Computed values

HSE06 gives Ba2CdP2 [Cmc21, No. 36] a calculated least direct gap of 1.40 eV.
HSE06 gives Cs2Zr3O7 [P-421m, No. 113] a calculated least direct gap of 5.31 eV.
HSE06 predicts that BAsO3 [P213, No. 198] has a calculated least direct gap of 6.38 eV.
HSE06 gives GaB2F7 [Cm] a calculated least direct gap of 6.82 eV.
HSE06 gives Ca2MnCdSb2F2 [P-4m2, No. 115] a calculated least direct gap of 1.76 eV.
optB88-vdW predicts that PbGe2Se3 [Cmc21] has a calculated least direct gap of 0.93 eV.
HSE06 gives CuAuI2 [Pccm, No. 49] a calculated least direct gap of 1.91 eV.
HSE06 predicts that Al2Ge2Te5 [P-3m1, No. 164] has a calculated least direct gap of 1.28 eV.